With HSE06 on r2SCAN geometries, we obtain for an In atom (bonded to 5 O; to 4 O without the defect; 3.80 Å from the defect) at an O vacancy (charge +2; the missing O was bonded to 3 In; nearest metals In at 2.2 Å, In at 2.3 Å, In at 2.6 Å, Ga at 3.3 Å and Zn at 3.7 Å) in low-density amorphous structure of InGaZnO4 at 4.75 grams per cubic centimetre (remark: such values missed their lab check, which had only other elements; a learned potential made the glass; includes a lasting rearrangement of the glass) a quadrupole coupling C_Q of ¹¹⁵In of 170 MHz.